Task: estimate the ωB97X-D3(BJ) result for gaseous Si2H5(NiPr2)⁺ (doublet, cation of: (diisopropylamino)disilane).
Answer: C–H bond length 1.100 angstrom, distance between bonded carbon atoms 1.534 angstrom, shortest C–N bond length 1.462 angstrom, longest bonded C–N distance 1.467 angstrom, Si–N bond length 1.816 angstrom and shortest Si–H bond length 1.475 angstrom

Task: estimate the ωB97X-D3(BJ) result for gaseous CH2SH⁺ (singlet, cation of: sulfanylmethyl radical).
Answer: C–H bond length 1.088 angstrom, C–S interatomic distance 1.609 angstrom and S–H bond length 1.352 angstrom

Task: estimate the ωB97X-D3(BJ) result for gaseous Me2S2⁻ (doublet, anion of: dimethyl disulfide).
Answer: C–H bond length 1.094 angstrom, C–S bond length 1.809 angstrom and S–S interatomic distance 2.722 angstrom

Q: What does ωB97X-D3(BJ) give for gaseous MeSO3H (name: methanesulfonic acid)?
A: The C–H bond length is 1.089 angstrom, the C–S interatomic distance is 1.763 angstrom, the shortest S–O bond length is 1.432 angstrom, the longest bonded S–O distance is 1.599 angstrom and the O–H bond length is 0.967 angstrom.

Task: estimate the ωB97X-D3(BJ) result for gaseous CH2=CHCN⁻ (doublet, anion of: acrylonitrile) (remark: more diffuse functions might bind the anion more; the ion is at best metastable).
Answer: C–H bond length 1.084 angstrom, shortest carbon–carbon bond length 1.393 angstrom, max. bond length d(C-C) 1.417 angstrom and C–N bond length 1.175 angstrom

Q: What does ωB97X-D3(BJ) give for gaseous CH2OH⁺ (singlet, cation of: hydroxymethyl radical)?
A: The C–H bond length is 1.093 angstrom, the C–O interatomic distance is 1.245 angstrom and the O–H bond length is 0.982 angstrom.

Task: estimate the ωB97X-D3(BJ) result for gaseous c-C2H4O⁺ (doublet, cation of: ethylene oxide).
Answer: C–H bond length 1.091 angstrom, C–C interatomic distance 1.460 angstrom and C–O bond length 1.463 angstrom

Q: What does ωB97X-D3(BJ) give for gaseous imidazole⁺ (doublet, cation of: imidazole)?
A: The C–H bond length is 1.083 angstrom, the distance between bonded carbon atoms is 1.456 angstrom, the shortest C–N bond length is 1.324 angstrom, the longest bonded C–N distance is 1.385 angstrom and the N–H bond length is 1.013 angstrom.